Computed values

Task: estimate the HSE06 hybrid DFT result for Y replacing Ti (12-fold site) in Ti$_5$Se$_4$ [No. 87] (1-in-15 replacement).
Answer: energy of substitution 1.6 eV

Q: What does TASK give for the (11$\bar{2}$0) surface plane of RbCdIrCl$_6$ [No. 149] (13.0 Å thick film)?
A: The electron affinity χ is 4.8 eV.

Q: What does r2SCAN meta-GGA give for Hf substituting for Ta in TaVAl6 [P4/mmm] (1 in 4)?
A: The density of states within about 0.4 eV of the Fermi energy is 0.235 states/eV per atom.

Task: estimate the MS-PBEl result for the (11$\bar{2}$0) surface plane of InAuCuBi [No. 156] (6.5 Å thick film).
Answer: density of states within about 0.2 eV of the Fermi energy 0.518 states/eV per atom

Task: estimate the HSE06 hybrid DFT result for the (110) surface of Ni5As [C2/m] (4.1 Å film) (remark: doubtful: it includes the strain energy of another functional's geometry).
Answer: specific surface energy 1.7 J m-2

Task: estimate the N12 result for Na substituting for Li (site 2 of 2) in Li2CoSnS4 [Pc] (1 in 8).
Answer: theoretical largest energy gap near the Fermi level 0.603 eV and theoretical energy of the lowest unoccupied state relative to the highest occupied state 0.603 eV
Experimentally, undoped Li2CoSnS4 (monoclinic, Pc) has a band gap of 2.42 eV.

Task: estimate the HSE06 hybrid DFT result for the neutral Pd vacancy in BaIr$_2$PdGa$_4$ [No. 166] (32-atom supercell, referenced to the pure elements) (remark: doubtful: it includes the strain energy of another functional's geometry).
Answer: energy of formation 1.1 eV

Q: What does DFT (PBEsol) give for Hg replacing Cd in Rb$_2$K$_2$CdBi$_2$ [No. 166] (1-in-4 replacement)?
A: The energy of substitution is -0.2 eV.

Q: What does HSE06 hybrid DFT give for Cd3TeSe2 [C2] (remark: doubtful: it includes the strain energy of another functional's geometry)?
A: The ΔE$_{mix}$ vs. P3121 CdTe and P3121 CdSe is 12.49 meV atom⁻¹.

Task: estimate the r2SCAN meta-GGA result for the (010) surface plane of SrInSn$_4$ [No. 71] (7.0 Å thick film) (remark: doubtful: it includes the strain energy of another functional's geometry).
Answer: specific surface energy 0.6 J m-2

Task: estimate the HSE06 hybrid DFT result for the (010) surface plane of TiAl$_5$ [No. 65] (12.5 Å thick film).
Answer: E$_{vac}$ − E$_F$ 4.3 eV

Task: estimate the HSE12s result for the (110) surface of BaZnIn4 [Cmcm] (13.5 Å film).
Answer: E$_{vac}$ − E$_F$ 3.2 eV

Q: What does r2SCAN+SOC give for Ta$_4$B$_3$Sn [No. 194]?
A: The density of states within about 0.4 eV of the Fermi energy is 0.231 states/eV per atom.

Q: What does HSE06 hybrid DFT give for the (0 1 0) surface of double perovskite La2ZnIrO6 (11.5 Å thick film)?
A: The electron affinity χ is 3.9 eV.

Q: What does PET-OMat-S (machine-learned potential) give for Pt7Sn3 [C2/m]?
A: The ΔE$_f$ is -0.3 eV per atom.

Task: estimate the DFT (PBEsol) result for YZrCu$_4$Si$_4$ [No. 123].
Answer: bulk modulus 143 GPa